First-principles data

Ba2AlF7 (space group P42/m, No. 84)
functional: r2SCAN, of the electrons alone
n: 1.447
linear birefringence: 0.031